Formula, Symmetry, Functional, Remark, Result, experiment
Rb3NiO2(O2)2, P-1, r²SCAN+U, the magnetic order is undecided, maximum local magnetic moment 0.78 Bohr magnetons; J_s 0.00 T; E(lowest non-FM order) − E(FM) -7 meV per magnetic atom, -
rhombohedral K2Ni3Te4, No. 166, r2SCAN, -, net magnetization 0.0 μ_B/atom, -
BaPtSbH, P3m1, PBEsol, -, E_form -0.7 eV per atom, -
CuAu-type NiPt, -, PBE, -, E_form -0.1 eV per atom, "Pt0.5Ni0.5 (alloy, Fm-3m): formation enthalpy = -9.264 kJ/mol, or -0.09601 eV/atom (298 K, solid solution, from solid Pt and Ni)"
tetragonal Fe4OS3, No. 99, HSE06, -, calculated band gap 1.3 eV, -
EuNi2Ge2, I4/mmm, PBE, -, E_form -0.6 eV per atom, -
Y2Ni5Cu5, Pmmm, r2SCAN, -, D_calc 7.93 g/cm3; signed distance to the hull of all other phases (positive above) 1 meV/atom; cohesive energy E_c 4.50 eV per atom; density of states at the Fermi energy 0.56 per eV per atom, -
hexagonal Ti2PbCBi2, No. 194, r2SCAN, -, E_form -0.4 eV per atom, -